When silicon in Fd-3m (under a constant hydrostatic pressure of 8 GPa, in tension along [111], other stresses relaxed, stress and strain counted from the hydrostatic state) is calculated with DFT (r2SCAN), the true stress σ at a tensile strain of 15% is 26.8 GPa, the true stress σ at a tensile strain of 17.5% is 28.7 GPa, the true stress σ at a tensile strain of 20% is 29.7 GPa, the true stress σ at a tensile strain of 22.5% is 29.8 GPa, the true stress σ at a tensile strain of 25% is 29.2 GPa and the true stress σ at a tensile strain of 27.5% is 28.4 GPa.